Simulation summary

a free-standing (001) film of 6 cation layers cut from tetragonal (P42/nmc) Hf0.5Zr0.5O2, indexed on a 3.6 × 3.6 × 5.2 Å cell, Hf and Zr in alternate planes, with 4 H2O taken up on each face per 26 Å² cell; r2SCAN+rVV10 (remark: not checked against measurements; the bare film is only metastable; it may have no barrier to the lower form; some molecules are loosely bound and turn easily; sensitive to the arrangement of H; only metastable); ionization energy shift with respect to the bare film (referenced to the bulk band edge, average of both faces): -0.68 eV
t-HfO2 (101) slab in vacuum (P42/nmc, 5 cation layers), indexed on a 3.6 × 3.6 × 5.2 Å cell, with 4 × (O replaced by NH) on each face per 45 Å² cell; r2SCAN+rVV10 (remark: not checked against measurements; the bare film is only metastable; it may have no barrier to the lower form; sensitive to the arrangement of H; only metastable); ionization energy shift with respect to the bare film (referenced to the bulk band edge, average of both faces): -1.64 eV